DFT results

Within r2SCAN, Co2Pt [P-3m1] is found to have a mass density of 13.77 g cm⁻³, an E_hull (compound itself excluded from the hull) of 130 meV atom⁻¹, a crystal binding energy relative to isolated atoms of 5.04 eV atom⁻¹ and a Fermi-level density of states of 0.73 per eV per atom.
Within r2SCAN+U, LiCu2O2 [Pnma] is found to have a V/N of 10.0 Å³ per atom.
La2YRuO6 [P21/c] was studied in r2SCAN (remark: the magnetic order is undecided), where its maximum atomic magnetic moment μ_max equals 0.66 μ_B, its saturation magnetic polarisation Js equals 0.08 T and its magnetic energy difference ΔE = E_other − EFM (lowest-energy other order) equals 0.0 meV per magnetic atom.
Within r2SCAN, ScInN2 [P-3m1] is found to have a total magnetic moment per atom of 0.00 Bohr magnetons per atom.